First-principles data

monoclinic Nb4V2C3 [C2/m, no. 12] / r2SCAN meta-GGA / V/N: 13.1 Å³/atom
tetragonal SrPbTi2O6 [P4mm, no. 99] / DFT (PBE) / V/N: 12.9 Å³/atom